Calculated properties

crystal & symmetry & theory & remark & result \\
\hline
YInGa$_2$N$_4$ & #82 & DD-RSH-CAM & - & calculated band gap 2.7 eV \\
TlInO2 & R-3m & HSE06 & - & calculated smallest direct gap 2.021 eV \\
CoNi$_2$Si$_3$P$_6$ & #5 & r2SCAN & - & formation energy -0.3 eV per atom \\
W2RuPt & P4/mmm & HSE06 & without LO-TO splitting & highest zone-center phonon frequency 225 cm⁻¹ \\